- monoclinic HfO₂, nitrogen in an interstitial position neighboring hydrogen in an interstitial position (Nᵢ–Hᵢ), net spin 1 μB at charge +3 and 0 μB at charge +2, in a metastable form at charge +2: HSE06 (remark: the pair isn't bound at some charges; the host also self-traps holes; such energies were too low in their lab check) vertical valence-band-to-defect transition energy, initial charge +3 3.87 eV